DFT results

| Compound | Case | Theory | Remark | Result |
|---|---|---|---|---|
| Al2O3 (amorphous, 7.2 surface F per nm²) | surface Al atom (bonded to F and 3 O; 1.6 Å below the adsorbate-free surface's top heavy atom) beside intact adsorbed AlCl3, adsorbed at a surface density of 0.90 × 10¹⁴ per cm² | HSE06 ΔSCF on r²SCAN+rVV10 geometries | its lab check passed, but had no case like this; one small patch, and a learned potential made the glass; the surface is metastable, as it has a lower form; a bond of the surface opens | Al 2p3/2 core-level shift with respect to the substrate line -0.17 eV |
| bare RuAl(110) | Al atom (in CH3AlCl; bonded to C and Cl, and to 2 Ru of the surface) of reacted AlMeCl2 (split into CH3AlCl (on Ru) and Cl (on Al and Ru)), coverage 1.00 per nm² | r²SCAN ΔSCF on r²SCAN+rVV10 geometries | its lab check passed, but had no case like this; other products may be lower | Al 2p3/2 core-level shift with respect to the substrate line 1.23 eV; initial-state contribution to the substrate-referenced aluminum 2p3/2 binding-energy shift 1.03 eV; Al 2p3/2 final-state shift vs. the substrate line 0.20 eV |
| pristine AlN (10-10) facet | Al atom (bonded to 3 Cl, and to 2 N and Al of the surface) of intact adsorbed AlCl3, adsorbed at a surface density of 1.08 × 10¹⁴ per cm² | HSE06 ΔSCF on r²SCAN+rVV10 geometries | not checked against measurements; at best metastable, as a reacted form is lower | shift in Al 2p3/2 core ionisation energy relative to aluminum attached to 3 Cl in AlCl3 gas -2.44 eV |
| pristine NiAl (110) facet | surface Al atom (bonded to 6 Ni and 4 Al, and to N of the adsorbate; 0.1 Å above the adsorbate-free surface's top heavy atom) beside intact adsorbed NH2, adsorbed at a surface density of 1.08 × 10¹⁴ per cm² | PBEsol ΔSCF on r²SCAN+rVV10 geometries | its lab check passed, but had no case like this | Al 2p3/2 core-level shift with respect to the substrate line 0.24 eV |